When atomic S adsorbed on Ru(0001), with a quarter layer of O in hcp hollows (2×2) (θ = 0.99 nm⁻²) is calculated with RPBE, the shortest bond from adsorbate S to surface Ru is 2.33 Å.